Calculated properties

RbMgAs in P4/nmm was studied in HSE06 hybrid DFT, where its computed electronic band gap equals 1.76 eV.
Within HISS, a (001) film of LiCaAs (about 8 Å thick, with Cd for the outermost Ca) is found to have a computed electronic band gap of 1.81 eV.
Within HISS+SOC, a (110) film of MgIrZn (slab thickness of about 9 Å) is found to have a computed electronic band gap of 0.00 eV.
Within DFT-LDA, PdPt3Cu4 in Im-3m is found to have a computed electronic band gap of 0.00 eV.
Within HISS, the (100) surface of Rb2TiCl4Br2 in I4/mmm (7.1 Å film) is found to have a computed electronic band gap of 3.86 eV.
The (010) surface of Hg2Zn3S2Te3 in Imm2 (8.5 Å film) was studied in HSE06 hybrid DFT, where its computed electronic band gap equals 1.35 eV.
FeTi2Si2 in P4/mbm was studied in r2SCAN meta-GGA, where its computed electronic band gap equals 0.00 eV.
Within HSE06 hybrid DFT, the (11-20) surface of PbMn2O6 in P-31m (9.8 Å film) (remark: not the ground state) is found to have a computed electronic band gap of 0.00 eV.